First-principles data

At the r²SCAN with spin-orbit coupling level, orthorhombic Se2TeZn3 (Imm2) shows an overall uniaxial spin fraction at the valence band maximum in r²SCAN of 87 %, a r2SCAN spin splitting at the conduction band minimum of 0.000 meV, a CBM k-linear spin-splitting strength (r2SCAN+SOC) of 0.05 eV Å, a Rashba character of the spin texture around the conduction band minimum in r²SCAN of 0.00 % and a valley splitting Δv of the valence band edge at the r²SCAN level of 0.000 meV.